Calculated properties

Formula; Symmetry; Case; measured; Functional; Remark; Result
Mn-In compound MnIn; No. 123; -; -; r2SCAN; -; formation enthalpy 0.00 eV per atom
Al3Ga3N5As; No. 156; -; -; SevenNet-0 (machine-learned potential); -; compression modulus 78 GPa
V2B; I4/mcm; -; -; PBEsol; -; average volume per atom 10.2 Å³/atom
Mg4HgPbSe4Te2; No. 8; +3% (010) biaxial strain, out-of-plane dimension fixed; -; r2SCAN; -; computed smallest direct gap 1.560 eV
B4SbAs3; P-43m; -; -; GFN1-xTB (tight binding); -; "polycrystalline Poisson's ratio ν (Hill average) 0.192; empirical-model Hv 17.12 GPa; speed of sound (longitudinal, polycrystalline) 7.135 km s⁻¹; polycrystalline transverse sound velocity 4.403 km s⁻¹; θD^el 602.4 K"
In2Ga3P4Sb; No. 160; uniaxial ε_[11-20] = -4.5%, ε⊥ = 0; -; PET-MAD-S 1.6 (machine-learned potential); -; "total energy per atom referenced to zero strain 19.13 meV/atom; uniaxial stress (tension positive) -5.791 GPa"
Ru-Co-Pt-Al compound Ru4CoPtAl6; No. 123; -; -; PET-OMat-S (machine-learned potential); -; "arithmetic mean of the Voigt and Reuss shear moduli 95.09 GPa; VRH-averaged elastic modulus E 244.0 GPa; C11 277.4 GPa; C12 144.6 GPa; C13 133.3 GPa; C33 311.9 GPa"
RuBi2O6; C2/m; +1.6% biaxial strain in the (100) plane; -; PBEsol; -; average volume per atom 13.3 Å³/atom
beta-KrF2; -; -; -; GLLB-SC; doubtful; effective mass of electrons 2.13 m₀
hexagonal CrSi2; -; uniaxial strain ∥ [0001]: -1%; -; SevenNet-l3i5 (machine-learned potential); -; lowest Γ-point phonon frequency excluding acoustic modes (imaginary reported as negative) 117.5 cm-1
Fe-Al-Zn compound Fe9Al2Zn; No. 164; -; -; HSE06; -; net magnetization 2.16 Bohr magnetons per atom
Co2BO3F; No. 167; -; -; HSE06; not the ground state; compression modulus 87 GPa
Ca3Cu2O4Cl2; No. 139; (100)-plane biaxial strain: -2%; unstrained Ca3Cu2O4Cl2 (I4/mmm): c = 21.349 Å (powder); r2SCAN; -; "length of lattice vector c 21.00 Å; crystallographic density Dx 4.111 g/cm3; ⟨dNN⟩ 2.212 Å; minimum first-shell coordination distance d_min of O 1.887 Å; longest O–X distance (X = first-shell neighbor) 1.952 Å; perpendicular strain ε⊥ along the (100) normal 1.344 %"
NiTeBr; No. 12; -; -; r2SCAN+D3(BJ); -; formation enthalpy -0.40 eV per atom
Y2AsPO6; No. 160; lattice parameters set to Sc2AsPO6 values; -; DD-RSH-CAM; -; computed electronic band gap 6.39 eV
hexagonal close-packed Ni; -; +0.75% shear, axes [0001] and [1-100]; -; r2SCAN; -; "⟨dNN⟩ 2.446 Å; minimum first-shell coordination distance d_min of Ni 2.446 Å; longest Ni–X distance (X = first-shell neighbor) 2.488 Å"